Computed values

Compound  Theory  Remark  Defect segregation energy with respect to bulk MoSi2 (negative = bound) [eV]
diffusion of the pair of substitutional Cu and a vacancy on Si sites along the (211) twin boundary in C11b MoSi2  RPBE  not checked against measurements  -1.62